First-principles data

crystal & space group & theory & remark & E$_f$ [eV per atom] \\
\hline
ZrMoN$_2$ & P$\bar{6}$m2 & PBE & doubtful: it includes the strain energy of another functional's geometry & -0.9 \\